Computed values

At the DFT (r2SCAN) level, LiSiON in #29 shows a ρ_calc of 2.76 g/cc, an E_hull (compound itself excluded from the hull) of -15 meV atom⁻¹ and a cohesive energy per atom of 5.51 eV/atom.
At the r²SCAN+rVV10 level, BaNiTeO6 in #149 shows a ρ_calc of 5.47 g/cc, an E_hull (compound itself excluded from the hull) of -40 meV atom⁻¹ and a cohesive energy per atom of 4.66 eV/atom.
According to DFT (r2SCAN), CaCu4Al in #65 has a ρ_calc of 5.80 g/cc, a cohesive energy per atom of 3.76 eV/atom and a density of states at the Fermi level of 0.461 per eV per atom.
At the DFT (r2SCAN) level, TlCu4Ga3Cl16 in #9 shows a ρ_calc of 3.30 g/cc, an E_hull (compound itself excluded from the hull) of 61 meV atom⁻¹ and a cohesive energy per atom of 2.96 eV/atom.
At the r²SCAN+rVV10 level, KTa2AsS2 in #194 shows a ρ_calc of 7.91 g/cc, an E_hull (compound itself excluded from the hull) of 30 meV atom⁻¹, a cohesive energy per atom of 5.58 eV/atom and a density of states at the Fermi level of 0.13 per eV per atom.
At the r²SCAN+rVV10 level, RbLaPt4 in #216 shows a ρ_calc of 14.04 g/cc, an E_hull (compound itself excluded from the hull) of 40 meV atom⁻¹, a cohesive energy per atom of 5.62 eV/atom and a density of states at the Fermi level of 0.66 per eV per atom.
According to r²SCAN+rVV10, CsTlF2 in #14 has a ρ_calc of 6.53 g/cc and a cohesive energy per atom of 3.60 eV/atom.
According to DFT (r2SCAN), BaCu2O2 in #141 has a ρ_calc of 5.98 g/cc, an E_hull (compound itself excluded from the hull) of -4 meV atom⁻¹ and a cohesive energy per atom of 4.60 eV/atom.
According to DFT (r2SCAN), Re47Sn in #189 has a ρ_calc of 20.74 g/cc, an E_hull (compound itself excluded from the hull) of 29 meV atom⁻¹ and a density of states at the Fermi level of 0.78 per eV per atom.
At the DFT (r2SCAN) level, Ni4GeSi in #31 shows a ρ_calc of 8.35 g/cc, an E_hull (compound itself excluded from the hull) of 18 meV atom⁻¹, a cohesive energy per atom of 4.91 eV/atom and a density of states at the Fermi level of 0.48 per eV per atom.
At the r²SCAN+rVV10 level, BaPtCd in #129 shows a ρ_calc of 9.22 g/cc, an E_hull (compound itself excluded from the hull) of 48 meV atom⁻¹, a cohesive energy per atom of 3.86 eV/atom and a density of states at the Fermi level of 0.22 per eV per atom.
According to r²SCAN+U, MgVO3 in #63 has a ρ_calc of 2.95 g/cc and an E_hull (compound itself excluded from the hull) of -1 meV atom⁻¹.
According to DFT (r2SCAN), Ba3Cd2Zn4O9 in #12 has a ρ_calc of 6.74 g/cc, an E_hull (compound itself excluded from the hull) of 39 meV atom⁻¹ and a cohesive energy per atom of 4.14 eV/atom.
At the DFT (r2SCAN) level, PaNi2Si2 in #139 shows a ρ_calc of 9.09 g/cc, an E_hull (compound itself excluded from the hull) of -87 meV atom⁻¹, a cohesive energy per atom of 5.79 eV/atom and a density of states at the Fermi level of 0.46 per eV per atom.
According to r²SCAN+rVV10, Cs2Ba6Pd in #164 has a ρ_calc of 3.39 g/cc, an E_hull (compound itself excluded from the hull) of 39 meV atom⁻¹, a cohesive energy per atom of 2.26 eV/atom and a density of states at the Fermi level of 0.63 per eV per atom.
At the DFT (r2SCAN) level, GaAl2RhO6 in #148 shows a ρ_calc of 5.75 g/cc and a cohesive energy per atom of 5.61 eV/atom.